{"compound": "potassium lithium lead sulfide KLiPb2S3", "space_group": "Cm", "method": "DFT (r2SCAN)", "bulk elastic modulus [GPa]": 8}
{"compound": "PtAg4In intermetallic", "space_group": "P-6m2", "method": "DFT (r2SCAN)", "remark": "doubtful: it includes the strain energy of another functional's geometry", "formation energy [eV per atom]": 0.03}